- 3-layer stack of GaS in AbbA BaaB AbbA stacking, site letters run upward through the stack, cations lowercase and anions uppercase: rev-vdW-DF2 (remark: not checked against measurements) ⟨φ⟩_2 − ⟨φ⟩_1 (layer averages of the electrostatic potential at the atoms, numbered from the lowest layer) 7.7 mV, ⟨φ⟩_3 − ⟨φ⟩_2 (layer averages of the electrostatic potential at the atoms, numbered from the lowest layer) -7.7 mV
- Pca2₁ HfO2 with In on 3.12% and Nb on 3.12% of the cation sites, fully relaxed, one Hf30InNbO64 SQS, uniform shift-across (SA) switching path through Pbcm, O passing through the cation planes: r²SCAN+rVV10 mean anion travel with respect to the cation sublattice 0.691 Å, effective charge per anion over the polarisation reversal path -2.04 e
- monoclinic HfO2 (P21/c), Nb on Hf's site, net spin 0 μB at charge +1 and 1 μB at charge 0: DD-r²SCAN (remark: the host also self-traps holes; such values missed their lab check) photoluminescence linewidth at 0 K for recombination of a valence-band hole with the defect in charge state 0 0.57 eV
- adsorbed SiH2Br2 on Mo(110): rev-vdW-DF2 (remark: some starts fell apart, so it may be short-lived) ΔZPVE on adsorption -0.05 eV, net Bader charge of the adsorbate -0.79 e, work-function difference between the surface with and without the adsorbate, one adsorbate per 1.12 nm² -0.06 eV, highest harmonic vibrational frequency of the adsorbate 1494 cm-1
- reduced-density amorphous InGaZnO4 (ρ = 4.75 g cm⁻³), In atom (with a share of the trapped electrons; neighbours O at 2.11, 2.11 and 2.17 Å; nearest metal Ga at 2.68 Å; 1.59 Å from the defect) at an O vacancy (charge 0; the missing O was bonded to 1 In and 2 Ga; nearest metals In at 1.6 Å, Ga at 1.6 Å, Ga at 2.5 Å, Ga at 3.3 Å and Ga at 3.6 Å): r2SCAN (remark: a learned potential made the glass; includes a lasting rearrangement of the glass) sphere-projected s population difference for the same atom (defective minus defect-free) 0.13
- zincblende GeSi (F-43m, no. 216), Cu(i) center, ordered approximant, net defect charge +1 e: HSE06 (remark: its small supercell probably lowers the symmetry) Cu self-force constant along the softest principal axis 2.4 eV/Å², on-site IFC of Cu (intermediate axis) 2.4 eV/Å², on-site IFC of Cu (stiffest axis) 2.5 eV/Å²
- gas-phase dissociative electron attachment e⁻ + RuCpEt(CO) → RuCpEt⁻ + CO: PBE0-D3(BJ)//ωB97X-D3(BJ) (remark: not checked against measurements) thermochemical threshold at 0 K 1.98 eV
- amorphous SiO2 surface with OH at an areal density of 4.1 nm⁻², C atom (in C2F3O2; bonded to 3 F and C) of the adsorbed product of the step OH* + CF3COOH → O2CCF3* + H2O, θ = 0.69 nm⁻²: PBEsol ΔSCF on r²SCAN+rVV10 geometries (remark: its lab check passed, but had no case like this; one small patch, and a learned potential made the glass; the surface is metastable, as it has a lower form; the product may have lower forms) C 1s core-level binding energy (CLBE, from the surface's pre-adsorption vacuum level, aligned to one measured peak) 298.22 eV
- (110) face of alpha-PdCl2, reaction Pd* + 2 Cl* + Hacac(g) → Pd vacancy + PdCl(acac)(g) + HCl(g) at a top Pd atom (originally bonded to 4 Cl), simulation cell with a 1.55 nm² cross-section parallel to the surface: rev-vdW-DF2//r²SCAN+rVV10 (remark: r2SCAN+rVV10 missed its lab check on which materials etch) overall ΔE per removed atom 4.09 eV
- Co(0001) (clean surface), surface Co atom (bonded to 9 Co, and to 2 C of the adsorbate; 0.1 Å above the adsorbate-free surface's top heavy atom; one of 2 alike) beside reacted PhSH (split into C6H5S (on Co) and H (on Co)), θ = 1.19 nm⁻²: RPBE ΔSCF on r²SCAN+rVV10 geometries (remark: its lab check passed, but had no case like this; other products may be lower; about the mean of a spin-split line) binding energy offset of the cobalt 2p3/2 photoemission peak from the substrate's own peak -0.11 eV
- amorphous InGaZnO_x (In/Ga/Zn molar ratio 1/3/2), Zn atom (neighbours O at 1.94, 1.98, 2.09 and 2.44 Å; nearest metal In at 2.95 Å; 2.01 Å from the defect) at an O vacancy (charge +1; the missing O was bonded to 1 In, 1 Ga and 1 Zn; nearest metals Ga at 1.7 Å, Zn at 2.0 Å, In at 2.5 Å, Ga at 3.1 Å and In at 3.4 Å): r2SCAN (remark: a learned potential made the glass; this form is never the stable one in HSE06) site-projected s spin magnetisation (PAW sphere) 0.025 electrons, p-projected spin density integrated over the atomic PAW sphere 0.036 electrons, nd↑ − nd↓ in the atom's PAW sphere 0.012 electrons
- Rh(acetylacetonate)(CO) adsorbate on the Rh(111) slab, acac: acetylacetonate: r²SCAN+rVV10//rev-vdW-DF2 (remark: the same calculation in rev-vdW-DF2 missed its lab check; the slab's lower magnetic state isn't used) formation energy taking Rh(s), CH4(g), H2O(g) and H2(g) as the reference states 6.16 eV
- Y-doped tetragonal (P42/nmc) HfO2 with Y on 12.5% of cation sites and compensating vacancies on 3.12% of O sites, lattice-matched to the polar phase's (111) plane under +2% biaxial strain, own minimum-energy orientation, cation disorder from a single Hf28Y4O62 SQS: r²SCAN+rVV10 (remark: the tetragonal cell is distorted, and is tetragonal only on average) cell volume per cation 34.10 Å3, mean biaxial stress (tension positive) 4.9 GPa
- adlayer of TiCp on Al-terminated γ-TiAl(110), 1.37 nm² of surface per periodic cell: RPBE//rev-vdW-DF2 (remark: not checked against measurements; the program warned about an electronic state) average formation energy per adsorbate at a coverage of 1.5 nm⁻², relative to bulk Ti and gas-phase CH4 and H2 4.90 eV
- HfZrO4 (Cmmm), Mg on Hf's site: r2SCAN Bader charge of the Mg atom in charge state 0 1.77 e, Bader charge of the Mg atom in charge state -2 1.77 e
- (0001)-oriented β-Si3N4 covered by NH2 and NH species at respective areal densities of 6.0 and 6.0 per nm², etch step (*N)2HfF2 + H2O(g) → (*N)HfF2(OH) + *NH (H2O breaking the Hf-N back bond; once the site has reacted with 1 HF; Hf in place of the reacting Si atom; the site also has a dative bond to *NH; the site also has a dative bond to *NH2), computational cell spanning 1.50 nm² in the surface plane: rev-vdW-DF2//r²SCAN+rVV10 (remark: r2SCAN+rVV10 missed its lab check on barriers; a higher saddle may lie on the way) activation barrier relative to the adsorbed reactants 1.28 eV, transition-state energy minus the sum of the isolated reactant energies 0.71 eV, reverse barrier height 1.63 eV
- gas-phase electron-impact dissociative ionization e + InF2Br → InFBr⁺ + F + 2e: ωB97M-V//ωB97X-D3(BJ) (remark: not checked against measurements) thermochemical threshold at 0 K 12.73 eV
- diamond cubic silicon (Fd-3m, no. 227), B(Si)–V(Si), charge -1, C3v symmetry, atom: the defect's B, with 3 Si as neighbours: r2SCAN (remark: the ground state's spin is unsure) Einstein wavenumber ν̃_E in the stiffest direction with the remaining atoms held fixed 627 cm-1, single-atom vibrational frequency along the axis of intermediate stiffness with all other atoms frozen 625 cm-1, Einstein-oscillator wavenumber ν̃_E for one atom vibrating along its axis of smallest force constant in an otherwise rigid lattice 359 cm-1
- gas-phase reaction Ti(OMe)4 + H2 → TiH(OMe)3 + MeOH: transition-state theory on ωB97M(2)//PBE0-D3(BJ) (remark: not checked against measurements) log10 of the pseudo-first-order rate constant in s⁻¹ at 100 Pa of co-reactant and 200 °C -11.8, log10 of the pseudo-first-order rate constant in s⁻¹ at 100 Pa of co-reactant and 300 °C -9.1, log10 of the pseudo-first-order rate constant in s⁻¹ at 100 Pa of co-reactant and 400 °C -7.1
- bare Ru(0001) slab, reaction Si(nBu)(OH)3 → C4H11O3Si* + H* (by C-H scission; Si(nBu)(OH)3 = butyltrihydroxysilane), 1.01 nm² supercell, gas pressure 10 Pa: transition-state theory on rev-vdW-DF2//r²SCAN+rVV10 (remark: this method missed its lab check on sticking probabilities; assumes that the H is carried off; crowded by its periodic images; with estimated vibrations) log10 of the net rate per site in s⁻¹ at 150 °C, ignoring competing reactions 4.3, log10 of the net rate per site in s⁻¹ at 250 °C, ignoring competing reactions 4.3, log10 of the net rate per site in s⁻¹ at 350 °C, ignoring competing reactions 4.2, log10 of the net rate per site in s⁻¹ at 450 °C, ignoring competing reactions 3.7
- GeRhTa (Pnma, no. 62), r2SCAN-optimized geometry with lattice parameters b < a < c: r2SCAN Sharvin conductance per unit area through the (111) plane 0.123 ×10¹⁵ S/m²
- gaseous Mo(NH3), name: amminemolybdenum: r²SCAN-D4//ωB97X-D3(BJ) (remark: not checked against measurements; the ion is at best metastable) vertical detachment energy of the anion 0.26 eV
- free-standing (110) slab of monoclinic (P21/c) ZrO2 with 16 cation layers, unpassivated: r²SCAN+rVV10 (remark: not checked against measurements) ⟨dM–O⟩ for surface μ_2-O 1.99 Å, mean Bader charge of 2-coordinate oxygen at the surface -1.25 e, ⟨dM–O⟩ for surface μ_3-O 2.12 Å, mean Bader charge of 3-coordinate oxygen at the surface -1.32 e
- Ga–O bond cleavage in Ga(OH)2(H2O)-OGa(OH)2(H2O) (a cluster model of Ga2O3) by NH3 in aqueous solution, 3 additional explicit water molecules, 1 M etchant, pathway in which the metal first binds the incoming group: ωB97M-V/SMD//B3LYP-D4 (remark: this method missed its lab check; the change with temperature is unreliable; the metal has fewer neighbors than in many solids, so may react far more easily than its film; the metal may hold too few waters; ωB97M-V's barriers on metals are below measured ones; forms with a further bridge, which can be much lower, were left out) free energy of activation ΔG_act (80 °C, max. rise from reactants or any prior minimum) 38.5 kJ mol⁻¹, log10 of the reaction rate per bond in 1/s from the Eyring equation at 80 °C with 1 M etchant 7.2
- GaN(10-10) (initially clean) + 4.1 HCl(ads) per nm², simulation cell with a 0.99 nm² cross-section parallel to the surface: HSE06//r²SCAN+rVV10 vacuum-referenced VBM of the slab's upper half -7.84 eV, lowest unoccupied eigenvalue of the upper half of the slab, aligned to the vacuum level -3.82 eV
- 8-formula-unit anatase TiO2 cell containing 2 Al_Ti and 1 oxygen vacancy (V_O), lowest arrangement found, (101) film at 0% biaxial strain, space group P-1, the ideal anatase cell's axes, single domain at 0 K and fixed strain: LDA (remark: the same calculation in r2SCAN+rVV10 missed its lab check; the anatase cell is partly reconstructed; for one orientation of the dopants; its symmetry isn't settled) min. principal dielectric constant (static) 14.9, intermediate principal static dielectric constant 19.2, largest eigenvalue of the static dielectric tensor 21.9
- the second transition state in the aqueous oxidation of the Si-Si bond of Si(SiH3)2(OH)-SiH3 (a cluster model of silicon) by H2O2, 1 further explicit water, etchant at 1 mol/L, multistep oxidation; at this point: Si-O forms, Si-Si breaks, O-O breaks and 2 H transfers: B3LYP-D4/C-PCM Si–Si_LG distance (LG: leaving group) 2.414 Å, abs(ν_imag) 312 cm-1
- gaseous Rh(PF3)2, name: bis(trifluorophosphine)rhodium: ωB97M-V//ωB97X-D3(BJ) (remark: spin-contaminated) Rh 4d character of the orbital vacated on vertical ionization 51 %, P 3s character of the orbital vacated on vertical ionization 19 %, P 3p character of the orbital vacated on vertical ionization 15 %, F 2p character of the orbital vacated on vertical ionization 8 %, fraction of the vertically ionized orbital outside the occupied free-atom shells 7 %, rms radius of the orbital vacated by ionization without geometry relaxation 1.7 Å
- Cl(ads) on Ir(111) predosed with Cl to 7.8 atoms per nm², 1.03 nm² of surface per periodic cell: optB88-vdW//rev-vdW-DF2 (remark: the same calculation in rev-vdW-DF2 missed its lab check on clean surfaces; the search may have missed a lower arrangement of the layer) adsorbate binding energy (negative = attractive) -2.32 eV, shift in adsorption energy vs. the clean surface (positive if weaker) 0.80 eV
- CuAl2 (copper dialuminide) (I4/mcm, no. 140), freestanding 0.57 nm (110) film, [001] transport at 300 K, 5-atomic-layer slab with two Al-terminated surfaces, each cleaved 1.35 Å above the underlying Al layer, top side carrying an ordered F adlayer of 4.9 × 10¹⁴ atoms/cm²: RPBE on rescaled r²SCAN geometries (remark: not checked against measurements) width-normalised ballistic conductance for a chemical potential shift of -0.2 eV 3.48 G₀/nm, width-normalised ballistic conductance for a chemical potential shift of -0.1 eV 4.25 G₀/nm, width-normalised ballistic conductance for a chemical potential shift of +0.1 eV 4.71 G₀/nm, width-normalised ballistic conductance for a chemical potential shift of +0.2 eV 3.89 G₀/nm
- 3C-SiC (F-43m), Ga on C's site, charge -1, no free-carrier scattering: r²SCAN + T-matrix and Boltzmann transport (remark: this method missed its lab check on dopants that give free carriers; the defect's scattering is probably a little low; may not be converged in the phonon mesh) κ_lat(300 K) at a defect concentration of 1×10¹⁷ cm⁻³ 502 W/m-K, kL (300 K, defect conc. 1e18 cm⁻³) 478 W/m-K, lattice thermal conductivity at 300 K for a defect concentration of 1 × 10¹⁹ cm⁻³ 382 W/m-K, phononic thermal conductivity at 300 K with 1 × 10²⁰ defects per cubic centimeter 212 W/m-K
- Al2O3 (R-3c), corundum-type structure, in compression along [10-10], other stresses relaxed: r2SCAN ΔV/V0 at a compressive strain of 12% -6.6 %, ΔV/V0 at a compressive strain of 14% -7.8 %, ΔV/V0 at a compressive strain of 16% -8.9 %, ΔV/V0 at a compressive strain of 18% -10.2 %